* SiSn (P63/mmc): DFT-PBEsol formation energy 0.32 eV per atom
* InLiO (P4/mmm): DFT-r2SCAN formation energy -1.26 eV per atom
* orthorhombic SiGe (Pmc21): DFT-PBE formation energy 0.02 eV per atom
* orthorhombic PbFe2O4 (Ama2): DFT-PBEsol (remark: not the ground state) formation energy -1.10 eV per atom
* trigonal ScAl3N4 (P3m1): DFT-r2SCAN (remark: doubtful: it includes the strain energy of another functional's geometry) formation energy -1.60 eV per atom
* tetragonal Pb5S2Se2Te (I-4m2): SevenNet-l3i5 (machine-learned potential) formation energy -0.35 eV per atom
* trigonal In6N5P (P3m1): PET-OMat-S (machine-learned potential) formation energy 0.07 eV per atom
* trigonal HfZrTiN3 (P3m1): DFT-r2SCAN formation energy -1.90 eV per atom
* trigonal SnSi7C4Ge4 (P3m1): DFT-PBE (remark: doubtful: it includes the strain energy of another functional's geometry) formation energy 0.29 eV per atom
* monoclinic Sr2CoVO6 (Cm): PBE+U formation energy -2.54 eV per atom
* tetragonal Zr2Ge2SeO (P4mm): DFT-PBE formation energy -1.16 eV per atom
* CaMg14Nb (P-6m2): DFT-r2SCAN (remark: doubtful: it includes the strain energy of another functional's geometry) formation energy 0.10 eV per atom